Calculated properties

| compound | case | method | result |
|---|---|---|---|
| gaseous Hf(NiPr2)(OMe)3 | name: (diisopropylamido)trimethoxohafnium | ωB97M-V//ωB97X-D3(BJ) | proportion of N 2p character in the vertically ionised molecular orbital 69 %; proportion of C 2p character in the vertically ionised molecular orbital 11 %; proportion of Hf 5d character in the vertically ionised molecular orbital 6 %; proportion of H 1s character in the vertically ionised molecular orbital 6 %; r.m.s. radius of the orbital that loses an electron on vertical ionisation 1.7 angstrom |
| gaseous WF5(NiPr2) | name: (diisopropylamido)pentafluorotungsten | ωB97M-V//ωB97X-D3(BJ) | proportion of N 2p character in the vertically ionised molecular orbital 52 %; proportion of C 2p character in the vertically ionised molecular orbital 16 %; proportion of W 5d character in the vertically ionised molecular orbital 14 %; proportion of F 2p character in the vertically ionised molecular orbital 12 %; r.m.s. radius of the orbital that loses an electron on vertical ionisation 1.8 angstrom |